bare Ir(111), band of the C-H stretch of CH3 bonded to N (the higher in wavenumber of 2 such; 2 modes per cell) at the reacting site before the step SiMe3* → SiMe2* + Me* (earlier: SiMe3(NMe2) dissociates at its bond to NMe2), 1.0 nm² cell; r²SCAN+rVV10 (remark: not checked against measurements); infrared intensity per cell for polarization perpendicular to the surface 24 km/mol
wurtzite GaN (space group P63mc), Li on Ga's site next to interstitial Li, in its lowest form at each charge; DFT-HSE06 (remark: not checked against measurements); defect relaxation volume for q = 0 5.7 Å³; strain derivative of the formation energy in charge state 0 under tensile biaxial strain in the (001) plane -150 meV/%; strain derivative of the defect formation energy for uniaxial stress along [100] (tensile strain positive), charge state 0, minimum over defect orientations -59 meV/%; dE_f/dε for uniaxial stress ∥ [100] (ε > 0 in tension, q = 0, max. over orientations) -34 meV/%
a shorted capacitor of polar (Pca21) Hf0.5Zr0.5O2 (111) between Ir(111) electrodes, 6 cation planes thick, ordered alloy, fcc Ir strained to fit the film, abrupt single-domain model, polarization counted from cubic fluorite, with 1/2 O removed for each outermost cation at its top interface, polarized away from the top interface; RPBE on r²SCAN+rVV10 geometries (remark: not checked against measurements; includes any change in the interface's reconstruction); energy relative to the stoichiometric interface (O2 reference at 0 K, uncorrected) 2.51 eV per O removed
cassiterite (SnO2), W dopant on a Sn site, charge +1, spin 1/2, about D2h symmetry; PBEsol on HSE06 geometries (remark: sensitive to the k-mesh); total spin population on the O atoms 0.23 electrons; total spin population on the Sn atoms 0.10 electrons; total spin population on the W atoms 0.67 electrons
gas-phase ligand-exchange reaction Sn(C2H5)2(CH3)2 + Zn(C2H5)2 → Sn(C2H5)3(CH3) + Zn(C2H5)(CH3); ωB97X-D3(BJ); Sn-C distance (new bond, first product) 2.14 Å; Mayer bond order of the new Sn-C bond in the first product 0.98; charge on Sn in the first product from Hirshfeld population analysis 0.49 e; length of the newly formed Zn–C bond in the second product 1.94 Å; Mayer's bond order for the new zinc-carbon bond in the second-listed product 1.01; Hirshfeld (stockholder) charge on the second product's Zn atom 0.48 e
a single Co adatom on Cu(111) with Ge in a quarter of its top layer; r²SCAN+rVV10 (remark: the added element's arrangement is assumed); dTS(ad–Cu), shortest, lowest-barrier hop 2.30 Å; height above the topmost atom of the clean surface at the saddle point of the lowest-barrier hop 1.58 Å; Bader charge in the transition state (TS) of the easiest hop 0.21 e; unsigned Hirshfeld spin moment of the adatom in the transition state for the easiest hop 2.04 μ_B
pristine C54 TiSi2(001), Ti atom (in C9H24N3Ti; bonded to 3 N, and to 2 Si and Ti of the surface) of reacted Ti(NEtMe)4 (split into C9H24N3Ti (on Si and Ti) and C3H8N (on Ti)), coverage 0.64 × 10¹⁴ cm⁻²; r²SCAN on r²SCAN+rVV10 geometries (remark: the thin slab distorts; the surface is metastable, as it has a lower form; other products may be lower); ground-state Bader charge of Ti 1.76 e; final-state partial charge on Ti from Bader analysis, including the charge of the core hole 1.38 e; gain in QTAIM electron population of the adsorbate due to the core hole (exaggerates the charge transfer) 1.14
monoclinic ZrO2, Al–vacancy complex (Al_Zr–v_O), charge 0, spin 1/2, on the O site with 3 Zr at a mean 2.09 Å, about C1 symmetry, nucleus: O with 1 Al at 1.92 Å and 2 Zr at 2.04 to 2.07 Å, 3.7 Å from the atom with the most spin; DFT-HSE06; isotropic hyperfine parameter a for ¹⁷O -12.2 MHz; anisotropic part b of the ¹⁷O hyperfine interaction (A∥ = a_iso + 2b) -2.17 MHz; site spin magnetisation (Voronoi-cell integration) 0.035 electrons; site-projected net spin of s character (PAW sphere) 0.001 electrons; local p-channel spin population (PAW-sphere projection) 0.010 electrons
prereaction complex for the ligand exchange Hf(CH3)I3(g) + Al(CH3)3(g) → Hf(CH3)2I2(g) + Al(CH3)2I(g), spin-zero state; PW6B95-D3(BJ)//ωB97X-D3(BJ) (remark: not checked against measurements); enthalpy relative to the separated reactants at 298 K -88.8 kJ mol⁻¹
α-cristobalite SiO2(101) with 4.9 single silanols per nm², C atom (in a molecule with no bond to the surface; bonded to 3 H and C; C-C 1.51 Å; one of 3 alike) of intact adsorbed Zr(NEtMe)4, coverage 0.61 per nm²; PBEsol ΔSCF on r²SCAN+rVV10 geometries (remark: its lab check passed, but had no case like this; at best metastable, as a reacted form is lower); binding energy Eb of the carbon 1s level with respect to the vacuum level of the surface without adsorbates (calibrated to one measured line) 289.84 eV
bulk diffusion of Ni in Rh; DFT-PBEsol (remark: the same calculation in r2SCAN missed its lab check); diffusion barrier of the Ni_RhV_Rh pair 1.74 eV
AlN(0001) surface, elsewhere covered by H, reaction H2O(g) + C2H5* → OH* + C2H6(g) (exchange with a surface group; the molecule's H atom bonds to the surface group's C atom, and the rest of the molecule stays on the surface) at a surface Al atom, H on three top atoms in four, a neighbouring Al bears H, 1.00 nm² cell; r²SCAN+rVV10 (remark: not checked against measurements; the surface rearranged as it relaxed); transition-state energy above the adsorbed reactants 1.04 eV; barrier height measured from the separated reactants -1.14 eV; Ea,rev (from adsorbed products) 1.23 eV
fragmentation of surface-bound Mo(NH)(PF3)4 into surface-bound Mo(NH)(PF3)3 and PF3 on the (001) face of beta-Mo2N terminated by molybdenum and nitrogen; harmonic transition-state theory on optB88-vdW//rev-vdW-DF2 (remark: the same calculation in rev-vdW-DF2 missed its lab check on barriers; a bond is so stretched that an adsorbate may be little more than its pieces; further bonds break past the saddle); log10(kf/s⁻¹) at 200 °C 12.7; log10(kf/s⁻¹) at 300 °C 12.7; log10(kf/s⁻¹) at 400 °C 12.7
4H-SiC, P–vacancy complex (P_Si–v_Si), on a hexagonal Si lattice site and a quasi-cubic Si lattice site, respectively, total spin moment 1 μB in the -2 charge state and 0 μB in the -3 charge state; DD-r²SCAN; ΔQ (-2/-3) 0.74 amu^½ Å; peak atomic displacement for the -2/-3 charge-state pair 0.07 Å
reaction Al(hfac)I* → Al(hfac)* + I* on Al/Cu-terminated η2-CuAl(001) (axes b < c < a), hfac: hexafluoroacetylacetonate; optB88-vdW//rev-vdW-DF2 (remark: this method puts whole depositions too far uphill); surface reaction energy ΔE, each adsorbate in its own cell 0.33 eV
protonolysis reaction VOCl3(g) + H2O2(g) → VO(OOH)Cl2(g) + HCl(g); transition-state theory with Eckart tunneling on CCSD(T)//ωB97X-D3(BJ) (remark: the same calculation in ωB97M-V missed its lab check on rates; its basis overbinds saddles with such heavy atoms, so the barrier is probably too low); log10 k at 100 °C (high-pressure limit, k in cm³ molecule⁻¹ s⁻¹) -21.1; log10 k at 200 °C (high-pressure limit, k in cm³ molecule⁻¹ s⁻¹) -19.7; log10 k at 300 °C (high-pressure limit, k in cm³ molecule⁻¹ s⁻¹) -18.7; log10 k at 400 °C (high-pressure limit, k in cm³ molecule⁻¹ s⁻¹) -18.0
amorphous In-Ga-Zn oxide (In:Ga:Zn = 1:4:1), O atom (bonded to 3 Ga and 1 Zn; 2.79 Å from the defect) at an O vacancy holding one H (charge +1; as H on metal; the missing O was bonded to 1 In, 1 Ga and 1 Zn; nearest metals Ga at 2.1 Å, Zn at 2.1 Å, In at 2.7 Å, Ga at 2.7 Å and Zn at 3.1 Å); LAK on r²SCAN geometries (remark: such values missed their lab check; a learned potential made the glass; the sign means little, as η is near 1); ¹⁷O quadrupolar coupling constant C_Q -1.89 MHz
N on O's site with added H near the interface of amorphous HfO2 on amorphous InGaZn4O7, 6.7 Å into the amorphous InGaZn4O7 from interface 1; HISS (remark: one site in one model; the passivant doesn't stay bonded at the defect; includes a wider rearrangement of the stack; an unsure charge correction; its depth differs with its charge; the same calculation in HSE06 missed its lab check); +6/0 trap level above the valence band edge of amorphous InGaZn4O7 2.35 eV
(Ca, Hf) co-substituted perovskite BaTiO3 (6 Ca on Ba sites and 6 Hf on Ti sites per 8 formula units), single quasirandom atomic arrangement, relaxed to σij = 0; DFT-PBEsol (remark: not checked against measurements; the perovskite cell's tilts and polarity may come from its cation order); E − 0.25 E(perovskite BaTiO3) − 0.75 E(perovskite CaHfO3) 135.4 meV per formula unit
H-terminated Ge(001)-(2×1) except at the reaction site, reaction SiH2Cl2(g) → SiH2Cl* + Cl* (dissociative adsorption; SiH2Cl goes to the P atom and Cl to the Ge atom) at the two atoms of one dimer (bare Ge and bare P), 2.56 nm² surface cell; RPBE//r²SCAN+rVV10 (remark: not checked against measurements); E_ads of the unreacted molecule (negative = bound) 0.25 eV; energy change on going from the separated reactants to the product 0.52 eV
a-La2Hf2O7, reaction La-O + HF → La-F + H-O of one molecule with one La-O bond, average of 3 typical bonds; r²SCAN+rVV10 (remark: this method missed its lab check on reaction energies; a learned potential made the glass; the search is unsure in glasses with a metal; at some sites the attacked bond doesn't fully break); net reaction energy E_rxn (reference: molecule in vacuum and empty glass matrix, negative values favorable) -0.88 eV
Ge(110) terminated with one F per outermost Ge atom, etch step (*Ge)(*GeF)2GeF + NH3(g) → (*Ge)(*GeF)2Ge(NH2) + HF(g) (NH3 replacing F), 1.36 nm² surface cell; RPBE//r²SCAN+rVV10 (remark: not checked against measurements); adsorption energy E_ads prior to reaction, with negative values for exothermic adsorption -0.47 eV; energy change of reaction, separated reactants to products after desorption 0.34 eV; lowest reaction energy found among the sites, separated reactants to separated products 0.21 eV; energy of the adsorbed product state with respect to the separated reactants 0.29 eV; product desorption energy 0.05 eV
adsorbate-free Ru (0001) facet, C atom (bonded to H, 2 C and Mo; C-C 1.47 to 1.48 Å, C-Mo 2.23 Å) of intact adsorbed Mo(C6H6)2, coverage 0.99 × 10¹⁴ cm⁻²; r²SCAN+rVV10 (remark: partly dissociated, with a bond stretched by over 18%; at best metastable, as a reacted form is lower); length of the C–H bond 1.09 Å; vertical position with respect to the top non-H surface atom prior to adsorption 2.8 Å
GaAs (space group F-43m), Ni on Ga's site at the Ga core of the Frank partial of vacancy type, Burgers vector 1/3⟨111⟩, line along ⟨110⟩, fault plane (111), lowest core structure found, one defect per 16.0 Å of line; HSE06 on r²SCAN geometries (remark: the same calculation in r2SCAN missed its lab check in Si); dislocation binding energy with the Fermi level at the middle of the band gap, positive if attractive, defect charge -1 in the bulk and 0 at the dislocation core 0.57 eV; binding energy to the dislocation in charge state 0 (positive = attractive) 1.14 eV; binding energy to the dislocation in charge state -1 (positive = attractive) 0.43 eV
hydroxylated (0001) surface of hexagonal La2O3 with 10.0 OH groups per nm², C atom (in C6H18N3Zr; bonded to 3 H and N; one of 6 alike) of the adsorbed product of the step O-H* + Zr(NMe2)4 → O-Zr(NMe2)3* + HNMe2, coverage 0.83 × 10¹⁴ cm⁻²; r²SCAN+rVV10 (remark: one of several forms of this termination; the surface is metastable, as it has a lower form; the product may have lower forms); shortest C–H bond length 1.09 Å; largest bond length d(C–H) 1.11 Å; length of the C–N bond 1.45 Å; vertical position with respect to the top non-H surface atom prior to adsorption 2.2 Å
adsorbate-free Pd (111) facet, N atom (in C6H18N3Ti; bonded to 2 C and Ti, and to Pd of the surface; one of 2 alike) of the adsorbed product of the step Ti(NMe2)4 → Ti(NMe2)3* + NMe2*, coverage 0.95 × 10¹⁴ cm⁻²; r²SCAN on r²SCAN+rVV10 geometries (remark: the product may have lower forms); ground-state Bader charge of N -1.18 e; final-state partial charge on N from Bader analysis, including the charge of the core hole -1.18 e; gain in QTAIM electron population of the adsorbate due to the core hole (exaggerates the charge transfer) 0.72
β-Ga2O3, Sn–vacancy complex (Sn_Ga–v_Ga), charge -1, spin 1/2, on the Ga site with 4 O at a mean 1.84 Å and the Ga site with 4 O at a mean 1.84 Å, about Cs symmetry, nucleus: Ga with 4 O at 1.83 to 1.86 Å, 3.27 Å from the atom with the most spin, mean of 2 alike; DFT-HSE06 (remark: this charge is never the stable one; the isotropic part lacks core polarization); ⁶⁹Ga isotropic hyperfine coupling -3.52 MHz; b(⁶⁹Ga) (axial hf term, A∥ = a + 2b) 0.40 MHz
sapphire (Al2O3), F–Ga complex (F_O–Ga_Al), ground-state configuration in each charge state; DFT-HSE06 (remark: not checked against measurements); ΔV_rel (q = -1, EF = EV) 14.4 Å³; ΔV_rel (q = -1, EF = EC) 6.1 Å³; formation energy shift per percent of tensile biaxial (001) strain, q = -1, at EF = EV -507 meV/%; lowest slope of formation energy vs. tensile strain among defect orientations, uniaxial stress along [100], charge -1, Fermi level at the valence band maximum -192 meV/%; strain coefficient of the formation energy (tension positive) for uniaxial loading along [100] with free lateral relaxation, most positive over orientations, charge -1, Fermi level at EV -169 meV/%
InF3(01-12), ligand transfer F* + SOCl2 → Cl* + SOFCl, which hands Cl to a top In atom (originally bonded to 6 F), 1.17 nm² cell; ωB97M-V//r²SCAN+rVV10 (remark: not checked against measurements); adsorption energy E_ads prior to reaction, with negative values for exothermic adsorption -0.65 eV; energy change of reaction, separated reactants to products after desorption -0.49 eV; energy of the adsorbed product state with respect to the separated reactants -0.66 eV; product desorption energy 0.17 eV
a-InZnO (In:Zn = 1:3), O atom (bonded to 1 In and 3 Zn; 3.07 Å from the defect) at an O vacancy holding one H (charge -1; as H on metal; the missing O was bonded to 1 In and 3 Zn; nearest metals Zn at 1.9 Å, Zn at 2.1 Å, Zn at 2.1 Å, In at 2.2 Å and Zn at 3.1 Å); DFT-r2SCAN (remark: not checked against measurements; a learned potential made the glass; it may ionize in a larger cell; metals trap two of the electrons, and in HSE06 such forms are almost never as stable as charge +1; without the cell's charged background, about 0.2 eV higher per unit of positive charge; with the core hole its sign may differ); initial-state O 1s core-level shift (CLS) from the mean O binding energy in the defect-free film 0.15 eV; initial-state contribution to the O 1s binding energy shift, referenced to the same atom with no defect present -0.03 eV
CoSi2 (space group Fm-3m), cleavage along a (111) plane doped with Pd at Co sites, fluorite-type structure, 2.05 Pd per nm² (1 per 4 primitive surface cells), charge-neutral cell, cleaved between atomic planes 1.53 Å apart, Si-terminated on both sides; RPBE on rescaled r²SCAN geometries (remark: not checked against measurements); relaxed ΔW_sep per Pd atom (bulk-to-surface E_seg, negative if embrittling) -0.60 eV; relative change in relaxed work of separation with respect to the pure crystal -7.3 %; relaxed W_sep (total for the two surfaces) 2.43 J m-2
Ni-site Ru at the Σ11 symmetric tilt grain boundary with (113) boundary plane and [1-10] tilt axis in fluorite NiSi2, solute on the Ni site 1.9 Å away from the interface plane, boundary area of 0.72 nm² per solute atom; DFT-r2SCAN (remark: not checked against measurements); segregation energy from substitutional solution in the NiSi2 bulk (negative when the solute is bound) 0.69 eV